Computed values

r2SCAN+rVV10 run on otherwise H-covered (0001) surface of 4H-SiC, reaction Cl* → Cl(g) (desorption of a radical) at a surface Si atom, H on an adjacent Si, 0.98 nm² surface cell finished: length of the Si-Cl bond before it breaks = 2.07 Å